Crystal & Space group & Theory & Result \\
\hline
Al2Pt2Sr & I4/mmm, no. 139 & DFT (r2SCAN) & Pt–Al nearest-neighbor distance 2.52 Å; Sr–Pt nearest-neighbor distance 3.28 Å \\
FeP2Ru & Pmc2_1, no. 26 & DFT (r2SCAN) & Fe–P nearest-neighbor distance 2.22 Å; Ru–P nearest-neighbor distance 2.29 Å \\
BIrNSr & P4/nmm, no. 129 & DFT (r2SCAN) & B–N nearest-neighbor distance 1.39 Å; Ir–B nearest-neighbor distance 2.29 Å; Sr–N nearest-neighbor distance 2.63 Å \\
IrMn3 & Pmmn, no. 59 & DFT (r2SCAN) & d_NN(Mn–Mn) 2.62 Å; Mn–Ir nearest-neighbor distance 2.67 Å \\
Ba6Ca2Sr & P-6m2, no. 187 & DFT (r2SCAN) & d_NN(Ba–Ba) 4.00 Å; Ba–Ca nearest-neighbor distance 4.22 Å; d_NN(Sr–Sr) 4.40 Å \\
Ba2FeLaO6 & Fm-3m, no. 225 & r²SCAN+U & Fe–O nearest-neighbor distance 1.88 Å; La–O nearest-neighbor distance 2.33 Å; Ba–O nearest-neighbor distance 2.98 Å \\
Al5RhSr & P4/mmm, no. 123 & DFT (r2SCAN) & Rh–Al nearest-neighbor distance 2.56 Å; Sr–Al nearest-neighbor distance 3.09 Å \\
C8H3ClN3OS4 & Pna2_1, no. 33 & r²SCAN+rVV10 & C–H nearest-neighbor distance 1.09 Å; C–N nearest-neighbor distance 1.16 Å; C–O nearest-neighbor distance 1.25 Å; d_NN(C–C) 1.39 Å; N–S nearest-neighbor distance 1.60 Å; C–S nearest-neighbor distance 1.71 Å \\
AlMgZn2 & Cmcm, no. 63 & DFT (r2SCAN) & d_NN(Zn–Zn) 2.55 Å; Zn–Al nearest-neighbor distance 2.59 Å; Mg–Al nearest-neighbor distance 2.85 Å \\
CrCsNa2O4 & I-42m, no. 121 & r²SCAN+U & Cr–O nearest-neighbor distance 1.71 Å; Na–O nearest-neighbor distance 2.37 Å; Cs–O nearest-neighbor distance 2.96 Å \\
ordered Mg0.8Zn0.2In & P4/mmm, no. 123 & DFT (r2SCAN) & Zn–In nearest-neighbor distance 3.02 Å; Mg–In nearest-neighbor distance 3.15 Å \\
InRh5Y4 & P4/mmm, no. 123 & DFT (r2SCAN) & Rh–In nearest-neighbor distance 2.83 Å; Y–Rh nearest-neighbor distance 2.94 Å \\
Ni4Y3 & Immm, no. 71 & DFT (r2SCAN) & d_NN(Ni–Ni) 2.27 Å; Y–Ni nearest-neighbor distance 2.80 Å \\
La3Sb2Se & Immm & r²SCAN+rVV10 & La–Se nearest-neighbor distance 3.15 Å; La–Sb nearest-neighbor distance 3.20 Å \\
Ag3In5La2 & Cmc2_1, no. 36 & DFT (r2SCAN) & Ag–In nearest-neighbor distance 2.80 Å; La–Ag nearest-neighbor distance 3.25 Å \\
Ge5Mn3Y2 & Ibam, no. 72 & DFT (r2SCAN) & Mn–Ge nearest-neighbor distance 2.39 Å; Y–Ge nearest-neighbor distance 2.97 Å \\